Calculated properties

## V8MoW3Ni4 (space group I4/mmm)
BEEF-vdW results
remark: doubtful: it includes the strain energy of another functional's geometry
energy of mixing ΔE_mix (reference states: V2MoNi and V2WNi, both in space group P4/mmm): 0.085 meV per atom

## ordered V2Mo0.5W0.5Ni (space group Cmmm, orthorhombic)
RPA@r²SCAN results
energy of mixing ΔE_mix (reference states: V2MoNi and V2WNi, both in space group P4/mmm): 4.876 meV per atom